Calculated properties

Crystal & Case & Method & Remark & Result \\
\hline
neutral Ta atom interacting with a second neutral Ta atom in vacuum & most stable electronic state found, E = 0 for the dissociated atoms & scalar-relativistic ωB97M-V & not checked against measurements; lacks spin-orbit coupling, which matters here & interatomic potential at 1.1 Å 152.9 eV; interatomic potential at 1.2 Å 91.74 eV; interatomic potential at 1.3 Å 54.58 eV; interatomic potential at 1.4 Å 31.74 eV; interatomic potential at 1.5 Å 17.81 eV; interatomic potential at 1.6 Å 9.508 eV \\
yttrium–lanthanum neutral-atom pair in isolation & most stable electronic state found, E = 0 for the dissociated atoms & scalar-relativistic PBE0 & not checked against measurements & interatomic potential at 0.8 Å 622.0 eV; interatomic potential at 0.9 Å 399.7 eV; interatomic potential at 1 Å 266.0 eV; interatomic potential at 1.1 Å 179.8 eV; interatomic potential at 1.2 Å 121.4 eV; interatomic potential at 1.3 Å 82.60 eV \\
lithium–tantalum neutral-atom pair in isolation & most stable electronic state found, E = 0 for the dissociated atoms & scalar-relativistic ωB97M-V & not checked against measurements; lacks spin-orbit coupling, which matters here & interatomic potential at 2.2 Å -0.551 eV \\
phosphorus–sulfur neutral-atom pair in isolation & most stable electronic state found, E = 0 for the dissociated atoms & scalar-relativistic Hartree-Fock & not checked against measurements & interatomic potential at 0.4 Å 1168.1 eV; interatomic potential at 0.45 Å 847.6 eV; interatomic potential at 0.5 Å 626.4 eV; interatomic potential at 0.6 Å 364.9 eV; interatomic potential at 0.7 Å 229.4 eV; interatomic potential at 0.8 Å 152.5 eV \\
iodine–rhenium neutral-atom pair in isolation & most stable electronic state found, E = 0 for the dissociated atoms & scalar-relativistic PBE0 & not checked against measurements & interatomic potential at 0.9 Å 495.0 eV; interatomic potential at 1 Å 316.5 eV; interatomic potential at 1.1 Å 205.5 eV \\
argon–selenium neutral-atom pair in isolation & most stable electronic state found, E = 0 for the dissociated atoms & scalar-relativistic MP2 & not checked against measurements & interatomic potential at 0.9 Å 172.5 eV; interatomic potential at 1 Å 115.0 eV; interatomic potential at 1.1 Å 75.91 eV; interatomic potential at 1.2 Å 49.69 eV; interatomic potential at 1.3 Å 32.44 eV; interatomic potential at 1.4 Å 21.20 eV \\
nickel–lanthanum neutral-atom pair in isolation & most stable electronic state found, E = 0 for the dissociated atoms & scalar-relativistic MP2 & not checked against measurements; less sure, as one determinant describes the pair poorly & interatomic potential at 1.1 Å 83.60 eV; interatomic potential at 1.2 Å 49.57 eV \\
an isolated pair of neutral Si and Zr atoms & lowest electronic state found, relative to the separate atoms & scalar-relativistic MP2 & not checked against measurements & interatomic potential at 1.2 Å 45.82 eV; interatomic potential at 1.3 Å 29.11 eV; interatomic potential at 1.4 Å 18.13 eV; interatomic potential at 1.5 Å 10.92 eV; interatomic potential at 1.6 Å 6.139 eV; interatomic potential at 1.8 Å 0.452 eV \\
oxygen–barium neutral-atom pair in isolation & most stable electronic state found, E = 0 for the dissociated atoms & scalar-relativistic r²SCAN & not checked against measurements & interatomic potential at 0.2 Å 8062.4 eV; interatomic potential at 0.25 Å 4960.7 eV; interatomic potential at 0.3 Å 3277.2 eV; interatomic potential at 0.35 Å 2283.2 eV; interatomic potential at 0.4 Å 1632.5 eV; interatomic potential at 0.45 Å 1181.1 eV \\
an isolated pair of neutral Rb and Ba atoms & lowest electronic state found, relative to the separate atoms & scalar-relativistic r²SCAN & not checked against measurements & interatomic potential at 0.35 Å 8051.9 eV; interatomic potential at 0.4 Å 5510.7 eV; interatomic potential at 0.45 Å 3928.5 eV; interatomic potential at 0.5 Å 2908.5 eV; interatomic potential at 0.6 Å 1695.7 eV; interatomic potential at 0.7 Å 1005.8 eV \\
selenium–lanthanum neutral-atom pair in isolation & most stable electronic state found, E = 0 for the dissociated atoms & scalar-relativistic Hartree-Fock & not checked against measurements & interatomic potential at 0.7 Å 927.2 eV; interatomic potential at 0.8 Å 561.2 eV; interatomic potential at 0.9 Å 355.0 eV; interatomic potential at 1 Å 235.2 eV; interatomic potential at 1.1 Å 160.2 eV; interatomic potential at 1.2 Å 110.1 eV \\
an isolated pair of neutral Rb and Cd atoms & lowest electronic state found, relative to the separate atoms & scalar-relativistic LDA & not checked against measurements & interatomic potential at 3.5 Å -0.201 eV \\